Crystal	System	Method	Remark	Result
bare InP(110)	band of the Hf-P stretch of P bonded to Hf and three In (mixed with the symmetric Hf-Cl stretch of Cl bonded to Hf and In; motion of the slab's own bonds; one mode per cell) at the reacting site after the step HfCl4 → HfCl3* + Cl*, 1.5 nm² cell	r2SCAN+rVV10	noisy force constants; the product may have lower forms	Cartesian force constant between the bond's two atoms (along the bond) 9.6 eV/Å²; share of the named motion in the band 44 %
diffusion of Zr along the Σ9 (221)[1-10] symmetric tilt grain boundary of fcc Cu	-	RPBE	the same calculation in r2SCAN missed its lab check; may depend on the cell's width	activation energy including any defect formation (along [11-4]) 1.57 eV; activation energy in the easiest direction minus the bulk's -0.55 eV; activation energy in the easiest direction minus the bulk's, plus the segregation energy -1.27 eV